DFT-r2SCAN gives scandium iron silicide (ScFeSi) in Pnma a shear modulus of 70.2 GPa, a Young's modulus of 174 GPa, a Poisson ratio of 0.24, a density of 4.64 g/cm³, a hydrostatic bulk modulus of 111 GPa and a universal anisotropy index of 1.3. DFT-r2SCAN predicts that intermetallic Ba$_2$Au$_5$Ga in I4mm has a density of 10.2 g/cm³. DFT-r2SCAN gives intermetallic HfTi$_2$ in P6/mmm (remark: With all its spins parallel, the crystal lies 15 meV per spin above this order in r2SCAN, which is far less than in the model. So its spins don't follow the model, and none of these values can be relied on) a mean spins with what they induce (Ti) of 0.59 μB. DFT-r2SCAN gives Lu5Ir4Si10 in P4/mbm an electrons per atom (filled shells, Si 3p) of 2.8 and a band centre from the Fermi level (filled shells, Si 3p) of -3.82 eV. r2SCAN+rVV10 gives SrGeS$_2$ in C2/m an electron density of states mass of 0.40 m_e, an effective density of conduction states at 300 K of 6.3e+18 per cm³, a distance to the next conduction band of 1.63 eV, a hole mass of 0.22 m_e, a hole density of states mass of 0.51 m_e and an effective density of valence states at 300 K of 9e+18 per cm³. DFT-r2SCAN gives intermetallic MgCoZn$_2$ in I4/mmm a plasma frequency of 4.90 eV, a rms Fermi velocity of 7.08 ×10⁵ m/s, a resistivity times mean free path of 19.3 ×10⁻¹⁶ Ω m², a lowest plasma frequency of 3.72 eV, a highest plasma frequency of 5.39 eV and a resistivity times mean free path along best axis of 17.2 ×10⁻¹⁶ Ω m². DFT-r2SCAN gives Y$_6$C$_2$O$_2$N in C2/m a volume of 17 Å³ per atom. r2SCAN+rVV10 shifted to the HSE06 gap predicts that CH$_3$NdO$_7$S in P4$_3$ has a refractive index at long wavelengths of 1.66, an electronic permittivity of 2.75, a refractive index at 589 nm of 1.67, a birefringence at long wavelengths of 0.021, a birefringence at 589 nm of 0.023 and a Abbe number of 67.